K in solid solution in TaN [P6̄2m] (Δμ_i ≤ 0 and vacancy E_f ≥ 0 as the only bounds on the rich limits, no limits from other compounds) was studied in PBEsol on r2SCAN geometries (remark: the same calculation in r2SCAN missed its lab check; may not be converged with the cell's size; this route is in doubt), where its equilibrium activation energy for diffusion by the Ta vacancy mechanism, relative to its most stable site (Ta-rich limit) equals 7.43 eV and its equilibrium activation energy for diffusion by the Ta vacancy mechanism, relative to its most stable site (N-rich limit) equals 4.74 eV.